Aurivillius-phase SrBi$_2$Ta$_2$O$_9$ (Cmc2$_1$, orthorhombic), Ta-site Fe by r2SCAN (remark: this charge state isn't settled) → Bader charge on Fe for defect charge state q = +3 1.92 e, Bader charge on Fe for defect charge state q = +2 1.87 e